| crystal | case | theory | Zn 4s share of the extra electron's orbital in the relaxed anion [%] | S 3p share of the extra electron's orbital in the relaxed anion [%] | share of the extra electron's orbital in the relaxed anion that lies outside the free atoms' occupied shells [%] | root-mean-square radius of the extra electron's orbital in the relaxed anion [Å] |
|---|---|---|---|---|---|---|
| gaseous ZnS | name: zinc monosulfide | ωB97M-V//ωB97X-D3(BJ) | 42 | 38 | 18 | 2.2 |